First-principles data

MoSeTe in Cm, -1.5% biaxial strain in the (100) plane, other dimensions held; rev-vdW-DF2 (remark: doubtful); reciprocal of the direction-averaged inverse hole effective mass: 0.892 mₑ
Pd-Cu compound Pd3Cu7 in C2/m, monoclinic, [001] axis strained uniaxially by -2.4%; DFT (LDA); average DOS within approximately ±0.2 eV of the Fermi level: 0.306 states/eV per atom
Be1 Cd6 S3 Te4 in R3m, rhombohedral; PET-MAD-S 1.6 (machine-learned potential); mean atomic volume: 29 A^3/atom
Y2ScAlN4 in C2/m; DFT-PBEsol (remark: without LO-TO splitting); highest Γ-point phonon frequency: 613 cm-1
Cl6 Li2 Te1 in P-31m, trigonal, ordered P-31m structure with 67% unlike-atom pairs; r2SCAN+D3(BJ); a: 6.356 Å; unit cell dimension c: 5.855 Å; crystallographic density Dx: 2.871 g cm⁻³; average distance from each atom to its closest neighbor: 2.546 Å
MgAg5P in P4/mmm; optB86b-vdW; average DOS within approximately ±0.2 eV of the Fermi level: 0.334 states/eV per atom
niobium ruthenium iridium oxide (Nb2RuIrO8) in Imm2, orthorhombic; LAK; net spin moment: 0.1 Bohr magnetons per atom
SbB3N4 in Cm; DFT-PBEsol; mean atomic volume: 10 A^3/atom
hafnium vanadium oxide (HfV3O6) in R-3, rhombohedral, lattice fixed to that of HfNb3O6; DFT-HSE06; calculated Eg: 2.2 eV
C6 Mo2 Si3 V1 in P3m1, trigonal; DFT-r2SCAN; mean atomic volume: 11 A^3/atom
calcium hafnium nitride (CaHfN2) in I41/amd, tetragonal; DFT-r2SCAN; me*: 0.18 mₑ
niobium cobalt selenide (NbCoSe2) in P-4m2, tetragonal, under biaxial strain of +1.2% in the (001) plane; vdW-DF-cx; net spin moment: 0.1 Bohr magnetons per atom